Simulation summary

DFT-HSE06 run on wurtzite GaN (P6_3mc), nitrogen antisite on the gallium site (NGa), charge -1, spin 1/2, about Cs symmetry, nucleus: Ga with 4 N at 1.93 to 2.14 Å, 3.08 Å from the atom with the most spin, mean of 2 alike finished: e²qQ/h for ⁶⁹Ga = 24.2 MHz, quadrupolar asymmetry parameter η_Q = 0.76, integrated spin magnetization in the atom's Voronoi volume = 0.005 electrons, N_s↑ − N_s↓ in the atom's PAW sphere = 0.001 electrons, atomic p spin population ρ_p (PAW sphere) = 0.001 electrons, integrated d spin density inside the atomic PAW sphere = 0.001 electrons
LAK on r2SCAN geometries run on amorphous In-Ga-Zn-O (In:Ga:Zn = 3:1:1), O atom (bonded to 3 In; 3.59 Å from the defect) at an O vacancy (charge 0; the missing O was bonded to 1 In and 2 Ga; nearest metals Ga at 1.6 Å, In at 1.7 Å, Ga at 2.4 Å, Zn at 2.6 Å and In at 3.4 Å) (remark: such values missed their lab check; a learned potential made the glass) finished: NQCC C_Q for ¹⁷O = 2.82 MHz
RPBE//rev-vdW-DF2 run on adlayer of Cp on Si-terminated NiSi2(111), surface cell area 1.54 nm² (remark: not checked against measurements) finished: average formation energy per adsorbate at a coverage of 0.7 nm⁻², relative to gas-phase CH4 and H2 = 6.52 eV, average formation energy per adsorbate at a coverage of 1.3 nm⁻², relative to gas-phase CH4 and H2 = 6.82 eV, average formation energy per adsorbate at a coverage of 2.0 nm⁻², relative to gas-phase CH4 and H2 = 6.87 eV, average formation energy per adsorbate at a coverage of 2.6 nm⁻², relative to gas-phase CH4 and H2 = 6.90 eV, average formation energy per adsorbate at a coverage of 3.9 nm⁻², relative to gas-phase CH4 and H2 = 6.90 eV, average formation energy per adsorbate at a coverage of 5.2 nm⁻², relative to gas-phase CH4 and H2 = 7.52 eV
DFT-r2SCAN run on one fluorine atom introduced into the amorphous MoN structure, most stable site in one supercell, with Mo atoms at 2.12, 2.13 and 2.30 Å (remark: a most stable site has a host atom moved to another place, and a lower one may have been missed; a learned potential made the glass) finished: vibration frequency of the softest of the three fluorine modes in a static host = 259 cm^-1, ν_2 of F (fixed host, ν_1 ≤ ν_2 ≤ ν_3) = 290 cm^-1, highest of the three F vibrational frequencies with host atoms fixed = 500 cm^-1
ωB97X-D3(BJ) run on gaseous InMe(NCO)⁻, singlet, anion of: (isocyanato)(methyl)indium finished: distance from central In to ligand C = 2.263 angstrom, In–N distance = 2.265 angstrom, carbon–indium–nitrogen angle = 91 °
HSE06 on r2SCAN+rVV10 geometries run on Pca2₁ ZrO2 with Gd on 3.12% and Nb on 3.12% of the cation sites, zero pressure, one Zr30GdNbO64 SQS (remark: not checked against measurements; 4f levels left out) finished: calculated VBM–CBM gap (counting any defect levels) = 4.66 eV
r2SCAN+rVV10 run on clean (100) surface of TiN, reaction Ru(dmbd)(CO)3 → Ru(dmbd)(CO)2* + CO* (Ru(dmbd)(CO)3 = tricarbonyl(2,3-dimethylbutadiene)ruthenium) at a full inhibitor layer of butanethiol (bound by BuSH → C4H9S* + ½ H2; 5.6 per nm²), less one molecule per cell,, 1.78 nm² supercell (remark: not checked against measurements; a spectator ligand has slipped on or left its metal; other bonds change too; the inhibitors move aside, over an unknown barrier; the reference layer relaxed to a lower form) finished: ΔE_rxn (separated reactants → adsorbed products) = 1.94 eV
ωB97M-V/C-PCM//B3LYP-D4 run on OH⁻-induced Si–C bond scission in Si(CH3)3–CH3 (low-k OSG cluster model) in aqueous solution, with 3 extra water molecules treated explicitly, 1 mol L⁻¹ etchant, direct pathway involving no adduct (remark: this method missed its lab check; B3LYP-D4 and ωB97M-V disagree, so the saddle may be misplaced) finished: activation free energy at 25 °C (largest rise from the reactants or any earlier minimum) = 172.7 kJ mol⁻¹, log10 of the Eyring rate constant per bond (s⁻¹) at 25 °C and 1 M etchant = -17.5
HSE06-D3(BJ)//r2SCAN+rVV10 run on bare germanium (001) wafer surface, 2×1 reconstructed, reaction PH3(g) → PH2* + H* (dissociative adsorption; PH2 goes to the Ga atom and H to the Ge atom) at the two atoms of one dimer (bare Ge and bare Ga), 2.56 nm² surface cell (remark: not checked against measurements) finished: reaction energy relative to the separated reactants = -1.13 eV
RPBE//rev-vdW-DF2 run on H2* + I* → HI* + H* on the aluminum-terminated (110) surface of Al3Ti finished: activation energy relative to the separately adsorbed reactants = 1.53 eV
r2SCAN with semicore states run on a-InGaZnO4 (low density, 4.75 g/cc), O atom (bonded to 2 In and 1 Ga at 1.84 to 2.19 Å), defect-free quenched configuration #4 (remark: such values missed their lab check; a learned potential made the glass) finished: NQCC C_Q for ¹⁷O = 5.14 MHz
rev-vdW-DF2 run on adsorbed CHCHCCCH on Ni/Si-terminated NiSi(111) (remark: this method missed its lab check) finished: formation energy ΔE_f with respect to gaseous CH4 and H2 = 5.90 eV
HSE06-D3(BJ)//r2SCAN+rVV10 run on amorphous Al2O3 with 7.2 OH/nm², reaction OH* + Si(nBu)(OH)3 → C4H11O3Si* + H2O (Si(nBu)(OH)3 = butyltrihydroxysilane), 1.11 nm² supercell (remark: not checked against measurements; one patch of a glass that a learned potential made; the slab has a lower form) finished: ΔE_rxn (separated reactants → adsorbed products) = -1.51 eV, ΔE_rxn (separated reactants → separated products) = -0.61 eV, reaction energy for desorption of the gaseous product = 0.90 eV
ωB97M-V/SMD//B3LYP-D4 run on aqueous reaction Ge(OH)3-OH + HF2⁻ (Ge–O bond scission), microsolvated by 3 extra waters, 1 mol/L etchant, associative route (remark: this method missed its lab check) finished: activation free energy at 25 °C (largest rise from the reactants or any earlier minimum) = 26.3 kJ mol⁻¹, log10 of the Eyring rate constant per bond (s⁻¹) at 25 °C and 1 M etchant = 8.2, log k_2 (Eyring, per bond, k_2 in M⁻¹ s⁻¹, 25 °C, infinite dilution) = 8.2
scalar-relativistic PBE0 run on free pair of neutral neon and krypton atoms, energies in the center-of-mass system, collision at zero impact parameter, lowest state found (remark: the same calculation in r2SCAN missed its lab check on noble gases' repulsion below 80 eV) finished: apsis of the collision at 1 eV = 2.207 angstrom, apsis of the collision at 3 eV = 1.910 angstrom, apsis of the collision at 10 eV = 1.564 angstrom, apsis of the collision at 30 eV = 1.216 angstrom, apsis of the collision at 100 eV = 0.897 angstrom, apsis of the collision at 300 eV = 0.676 angstrom
HSE06-D3(BJ)//r2SCAN+rVV10 with a CCSD(T) cluster correction run on Si(001)-(2×1):H, reaction SiH3CH3(g) + H* → SiH2CH3* + H2(g) (exchange with a surface group; the two bonds swap partners) at a surface Si atom, 2.36 nm² supercell (remark: not checked against measurements) finished: energy change on reactant adsorption (adsorbed minus separated) = -0.31 eV, ΔE_rxn (separated reactants → separated products) = -0.20 eV, relative energy of the adsorbed product state before desorption (separated reactants = 0) = -0.26 eV, ΔE for desorption of the volatile product = 0.05 eV
DFT-r2SCAN run on Al (Fm-3m), cleavage fracture on a (111) plane decorated with Ta_Al substitutional defects, Ta areal density 3.63 nm⁻², i.e. 1 per 4 in-plane primitive cells, uncharged cell, interlayer spacing 2.30 Å at the cut (remark: not checked against measurements) finished: relaxed work of separation W_sep (both surfaces combined) = 2.12 J/m²
scalar-relativistic LDA run on free pair of neutral carbon and magnesium atoms, lowest-energy electronic solution found, vs. two non-interacting atoms (remark: not checked against measurements) finished: potential energy of interaction with the atoms 0.3 Å apart = 802.6 eV, potential energy of interaction with the atoms 0.35 Å apart = 566.2 eV, potential energy of interaction with the atoms 0.4 Å apart = 405.3 eV, potential energy of interaction with the atoms 0.45 Å apart = 294.1 eV, potential energy of interaction with the atoms 0.5 Å apart = 216.7 eV, potential energy of interaction with the atoms 0.6 Å apart = 123.2 eV
r2SCAN+rVV10 run on Ru(0001) with 4.0 F per nm² on its terrace, etch step *RuO + *F → RuOF(g) (the Ru is an adatom, and takes F from the terrace), 1.01 nm² cell (remark: the open-shell product is less sure) finished: ZPVE correction to the reaction energy to the isolated products = -0.05 eV
DFT-HSE06 run on O vacancy with added S near the amorphous Al2O3/amorphous InGaZnO4 interface, 0.4 angstroms inside the Al2O3 (amorphous) from interface 2 (remark: one site in one model) finished: total spin magnetic moment (q = 0) = 0.00 Bohr magnetons, S–Al bond length, the shortest bond of the S atom, in charge state 0 = 2.211 angstrom, IAO partial charge on S (charge state 0) = -0.33 e
r2SCAN+rVV10 run on OH-terminated α-cristobalite SiO2(101) with 4.9 OH nm⁻² as single silanols, reaction O-TaCl4* + H → O-TaCl3* + HCl (ligand's removal by a hydrogen atom; following O-H* + TaCl5 → O-TaCl4* + HCl; the grafted Ta is bonded to one O and one OH of the surface), 1.63 nm² supercell finished: energy of the slab's highest occupied state with respect to vacuum prior to reaction = -7.97 eV, pre-reaction slab LUMO (vs. vacuum) = -4.62 eV, Δμ_z per cell at the TS relative to the surface before reaction (z along the outward normal) = 0.02 e Å
r2SCAN+SOC run on B2 HfRu (Pm-3m), r2SCAN-optimized geometry finished: G/A (ballistic) across (001) = 0.317 ×10¹⁵ S/m², G/A (ballistic) across (110) = 0.312 ×10¹⁵ S/m², G/A (ballistic) across (111) = 0.309 ×10¹⁵ S/m²
DFT-r2SCAN run on amorphous In-Ga-Zn-O (In:Ga:Zn = 2:1:1), O atom (bonded to 2 In and 2 Zn; 3.09 Å from the defect) at an O vacancy holding one H (charge -1; as H on metal; the missing O was bonded to 2 In and 2 Zn; nearest metals Zn at 1.5 Å, In at 2.1 Å, In at 2.2 Å, Zn at 2.4 Å and In at 3.4 Å) (remark: not checked against measurements; a learned potential made the glass; it may ionize in a larger cell; metals trap two of the electrons, and in HSE06 such forms are almost never as stable as charge +1; without the cell's charged background, about 0.2 eV higher per unit of positive charge; with the core hole its sign may differ) finished: initial-state oxygen 1s core-electron binding energy minus its mean value in the film without defects = 0.32 eV, initial-state oxygen 1s core-electron binding energy minus that of the same atom without the defect = 0.10 eV
r2SCAN-D4/SMD//B3LYP-D4 with no outer waters and a literature proton hydration energy run on acid ionization reaction H3P2O7⁻(aq) ⇌ H⁺(aq) + H2P2O7²⁻(aq), ligand, in any protonation state: pyrophosphate (remark: the same calculation in ωB97M-V/SMD missed its lab check; the method's mean absolute error on like measurements is 3.4 log units) finished: acidity constant pK_a at 25 °C = 2.2